DFT results

Task: estimate the rev-vdW-DF2//r²SCAN+rVV10 result for the reaction O-H* + Hf(NEtMe)4 → O-Hf(NEtMe)3* + HNEtMe (Hf(NEtMe)4 = tetrakis(ethylmethylamido)hafnium) on monoclinic HfO₂(1̄11) hydroxylated to 2.3 OH/nm² at terminal sites and 2.3 OH/nm² at bridging sites (slab cell with a surface area of 1.31 nm²) (remark: r2SCAN+rVV10 missed its lab check on barriers).
Answer: barrier height measured from the adsorbed state 0.19 eV and ΔE‡ relative to the separated reactants -1.58 eV

Q: What does rev-vdW-DF2//r²SCAN+rVV10 give for the reaction Hf(OtBu)4 → Hf(OtBu)3* + OtBu* (Hf(OtBu)4 = tetrakis(tert-butoxo)hafnium) at a full inhibitor layer of (dimethylamino)trimethylsilane (bound by SiMe3(NMe2) → SiC5H14N* + ½ H2; 1.9 per nm²) on clean (0001) surface of ruthenium (slab cell with a surface area of 1.57 nm²) (remark: not checked against measurements; from a constrained structure, not a true saddle; the inhibitors move aside, over an unknown barrier)?
A: The barrier height measured from the adsorbed state is 3.39 eV.

Task: estimate the optB88-vdW//r²SCAN+rVV10 result for the reaction Si-H* + MoCl5 → Si-Cl* + MoHCl4 on Si(100)(2×1) saturated with one OH/H pair per dimer (all OH on one side of the row) (slab cell with a surface area of 1.18 nm²) (remark: r2SCAN+rVV10 missed its lab check on barriers; a lower path may exist; a lower, reacted state exists; includes a surface proton's move).
Answer: barrier height measured from the adsorbed state 1.29 eV

Task: estimate the optB88-vdW//r²SCAN+rVV10 result for the reaction RuCp2 → Ru(C5H5)* + C5H5* (RuCp2 = bis(cyclopentadienyl)ruthenium) on tungsten (110) surface with an ordered (2×1) oxygen adlayer in three-fold hollows at half-monolayer coverage (slab cell with a surface area of 1.13 nm²) (remark: r2SCAN+rVV10 missed its lab check on barriers; a lower path may exist; the saddle may be that of another motion).
Answer: barrier height measured from the adsorbed state 1.51 eV and ΔE‡ relative to the separated reactants 0.75 eV

Q: What does optB88-vdW//r²SCAN+rVV10 give for the reaction C2H5S* → C2H4 + S* + H* at a full inhibitor layer of ethanethiol (bound by EtSH → C2H5S* + ½ H2; 5.0 per nm²) on bare TiN(100) (1.78 nm² cell) (remark: r2SCAN+rVV10 missed its lab check on layers' densities and losses)?
A: The barrier height is 2.23 eV, the ΔE_rxn (adsorbed products) is 1.98 eV, the ΔE_rxn (separated products) is 2.03 eV and the energy required to desorb the gaseous product is 0.04 eV.

Task: estimate the optB88-vdW//r²SCAN+rVV10 result for the reaction Si-H* + Ru(PhEt)(Et-chd) → Si-Ru(Et-chd)(PhEt·H)* (Ru(PhEt)(Et-chd) = (1-ethyl-1,4-cyclohexadiene)(ethylbenzene)ruthenium) on α-cristobalite SiO2(101) with 4.9 Si-H per nm² (1.63 nm² cell) (remark: r2SCAN+rVV10 missed its lab check on barriers; a lower path may exist).
Answer: barrier height measured from the adsorbed state 1.61 eV, ΔE‡ relative to the separated reactants 0.70 eV and largest step barrier relative to a minimum on the path 1.62 eV

Task: estimate the HSE06-D3(BJ)//r²SCAN+rVV10 result for the reaction O-H* + Ru(EtCp)(dmpd) → O-Ru(dmpd)* + EtCpH (Ru(EtCp)(dmpd) = (2,4-dimethylpentadienyl)(ethylcyclopentadienyl)ruthenium) on W native oxide, modeled as a-WO₃ with 4.1 OH/nm² (slab cell with a surface area of 1.46 nm²) (remark: r2SCAN+rVV10 missed its lab check on barriers; one patch of a glass that a learned potential made).
Answer: barrier height measured from the adsorbed state 0.84 eV and ΔE‡ relative to the separated reactants -0.35 eV

Task: estimate the RPBE//r²SCAN+rVV10 result for the reaction Ru(tmm)(CO)3 → Ru(tmm)(CO)2* + CO* (Ru(tmm)(CO)3 = tricarbonyl(trimethylenemethane)ruthenium) on clean (100) surface of copper (slab cell with a surface area of 1.01 nm²) (remark: r2SCAN+rVV10 missed its lab check on barriers; a higher saddle may lie on the way; the adsorbed molecule has a nearly broken bond).
Answer: barrier height measured from the adsorbed state 0.77 eV

Q: What does r²SCAN+rVV10 give for the reaction Mo(MeCp)(CO)(NO)* + H2 → MoH(CO)(NO)* + MeCpH on amorphous MoO3 with 4.1 OH per nm² (a model of molybdenum's native oxide), carrying the product of Mo(MeCp)(CO)2(NO) → Mo(MeCp)(CO)(NO)* + CO (slab cell with a surface area of 1.46 nm²) (remark: not checked against measurements; a higher saddle may lie on the way; a lower path may exist; a spin crossing wasn't calculated; one patch of a glass that a learned potential made; the precursor's own reaction is doubtful)?
A: The barrier height measured from the adsorbed state is 1.68 eV and the ΔE‡ relative to the separated reactants is 1.58 eV.

Q: What does ωB97M-V//r²SCAN+rVV10 give for the reaction Ru(PhEt)(Et-chd) → Ru(PhEt)* + Et-chd (Ru(PhEt)(Et-chd) = (1-ethyl-1,4-cyclohexadiene)(ethylbenzene)ruthenium) on amorphous Si₃N₄ with F and NH surface densities of 4.3 and 4.3 nm⁻², respectively (slab cell with a surface area of 1.16 nm²) (remark: r2SCAN+rVV10 missed its lab check on barriers; a higher saddle may lie on the way; a lower path may exist; an approximate top, which may be no true saddle; crowded by its periodic images; its edge-sharing tetrahedra may be unusually reactive; one patch of a glass that a learned potential made; the slab has a lower form)?
A: The barrier height measured from the adsorbed state is 2.09 eV.

Task: estimate the rev-vdW-DF2//r²SCAN+rVV10 result for the reaction Ru(dmbd)(CO)3 → RuC9H10O3* (in which the surface's O-H bond parts; Ru(dmbd)(CO)3 = tricarbonyl(2,3-dimethylbutadiene)ruthenium) on hydroxylated wurtzite ZnO(0001), with 5.6 bridging OH per nm² (1.08 nm² cell) (remark: r2SCAN+rVV10 missed its lab check on barriers; a lower, reacted state exists; the polar slab has an unscreened field).
Answer: barrier height measured from the adsorbed state 0.56 eV

Task: estimate the r²SCAN+rVV10 result for the reaction C4H9S* → C4H9* + S* at a full inhibitor layer of butanethiol (bound by BuSH → C4H9S* + H*; 4.4 per nm²) on bare NiSi(010) surface, indexed in Pnma with b as the shortest axis (slab cell with a surface area of 1.13 nm²) (remark: this method missed its lab check on layers' densities and losses; a lower path may exist; the slab has a lower form).
Answer: barrier height 0.52 eV

Task: estimate the HSE06-D3(BJ)//r²SCAN+rVV10 result for the reaction WOCl4 → WOCl3* + Cl* at a full inhibitor layer of aniline (bound by aniline + OH* → C6H6N* + H2O; 4.5 per nm²) on amorphous Al₂O₃ with 7.2×10¹⁴ OH/cm² (slab cell with a surface area of 1.11 nm²) (remark: not checked against measurements; from a constrained structure, not a true saddle; its electronic state is in doubt; one patch of a glass that a learned potential made; the slab has a lower form).
Answer: barrier height measured from the adsorbed state 4.09 eV

Task: estimate the HSE06-D3(BJ)//r²SCAN+rVV10 result for the reaction Si-H* + MoCl5 → Si-MoCl4* + HCl on Si0.5Ge0.5(100)-(2×1), with one H on each dimer atom (1.22 nm² cell) (remark: r2SCAN+rVV10 missed its lab check on barriers; one random arrangement of the alloy).
Answer: barrier height measured from the adsorbed state 0.64 eV and ΔE‡ relative to the separated reactants -0.44 eV

Q: What does optB88-vdW//r²SCAN+rVV10 give for the reaction C6H9* + H2 → hexyne + H* at a full inhibitor layer of 3-hexyne (bound by hexyne → C6H9* + H*; 2.6 per nm²) on clean (001) surface of C54-TiSi₂ (slab cell with a surface area of 1.57 nm²) (remark: r2SCAN+rVV10 missed its lab check on layers' densities and losses; the slab has a lower form)?
A: The barrier height measured from the adsorbed state is 0.62 eV, the ΔE‡ relative to the separated reactants is 0.56 eV and the largest step barrier relative to a minimum on the path is 0.70 eV.

Task: estimate the HSE06-D3(BJ)//r²SCAN+rVV10 result for the reaction O-H* + Ru(acac)3 → O-Ru(acac)2* + Hacac (Ru(acac)3 = tris(acetylacetonato)ruthenium) on hydroxylated m-ZrO₂(1̄11) with 4.5 × 10¹⁴ bridging OH/cm² (slab cell with a surface area of 1.33 nm²) (remark: r2SCAN+rVV10 missed its lab check on barriers; a lower, reacted state exists; crowded by its periodic images).
Answer: barrier height measured from the adsorbed state 0.91 eV

Q: What does rev-vdW-DF2//r²SCAN+rVV10 give for the reaction HfCp(OMe)3 → Hf(C5H5)(OMe)2* + OMe* (HfCp(OMe)3 = (cyclopentadienyl)trimethoxohafnium) on disordered RuO2 layer on Ru(0001), with 3.8 OH per nm² (a model of ruthenium's native oxide) (1.57 nm² cell) (remark: r2SCAN+rVV10 missed its lab check on barriers; includes a change of the surface's moments; includes a rearrangement of the surface; its electronic state is in doubt; one patch of a glass that a learned potential made; the saddle may be that of another motion)?
A: The barrier height measured from the adsorbed state is 1.53 eV.